First-principles data

Within rev-vdW-DF2, atomic oxygen adsorbed on ruthenium (10-15) (remark: this method missed its lab check) is found to have a reaction energy of formation from gaseous H2O and gaseous H2 of -0.78 eV. a Ge dangling bond (backed by two Ge and one O) near the interface of Al2O3 on Ge(001) (0.3 Å into the Ge from interface 2, the lower (001) face of Ge against Al2O3, total charge +1, reaction: Ge-H → bare Ge + H in a nearby bond) was studied in DFT-r2SCAN (remark: one path at one site in one model; a route with other bond changes is lower; a carrier stays in the bands, so the reacting atoms have another charge; only H's modes are counted; not checked against measurements), where its zero-point energy contribution to the forward reaction barrier for hydrogen (¹H) equals -0.078 eV, its zero-point energy contribution to the forward reaction barrier for deuterium equals -0.056 eV, its ΔZPE‡_rev (H) equals -0.054 eV, its ΔZPE of the reverse barrier with deuterium equals -0.038 eV, its ZPE correction to ΔE_rxn with ordinary hydrogen (protium) equals -0.024 eV and its ZPE correction to ΔE_rxn with D in place of H equals -0.017 eV.